DFT results

1. Ag2TeO3 (P21/c): HSE12s calculated min. direct gap 3.542 eV
2. La1 Nb1 Si3 (P63/mmc, No. 194): PET-MAD-S 1.6 (machine-learned potential) formation energy -0.7 eV per atom
3. Ti3ZnC (R-3m): r2SCAN+D3(BJ) mean atomic volume 14 Å³ per atom
4. In1 Pd2 Th2 (P4/mbm, No. 127): r2SCAN+D3(BJ)-ATM+SOC calculated band gap E_g 0.0 eV
5. Cu6SnWSe8 (I-4m2), Hg substituting for Cu, 1 in 12: TM calculated E_LUMO − E_HOMO 0.000 eV
6. Co2 Fe3 Ni1 (P4mm, No. 99): PET-OMat-S (machine-learned potential) lowest zone-center optical phonon frequency (negative if imaginary) 80.92 cm^-1
7. Ir1 O5 W1 (Pm, No. 6), N_O center (next to 1 Ir and 1 W), site fraction 1/20: DFT (PBEsol) (remark: doubtful: it relaxed to a cell whose proportions differ from the given one's by over 8%) density of states within about 0.4 eV of the Fermi energy 0.254 states/eV per atom
8. Cu1 Ir8 (110) (I4/mmm, No. 139), d_slab = 5.7 Å: DFT (r2SCAN) surface energy σ 3.0 J/m^2
9. V8Ir (I4/mmm): r2SCAN+SOC calculated band gap E_g 0.0 eV
10. F8 Sn2 Zr1 (C2/m, No. 12): HISS calculated band gap E_g 5.4 eV
11. Cd4 S3 Te3 Zn2 (P3m1, No. 156), In_Cd center (site 2 of 4), site fraction 1/12: hybrid DFT (HSE06) (remark: doubtful: it includes the strain energy of another functional's geometry) substitution energy 1.1 eV
12. In6 O12 Te1 (R-3, No. 148), S_O center (2-fold site), 4.17% S doping: mBJ median optical transition energy 10.04 eV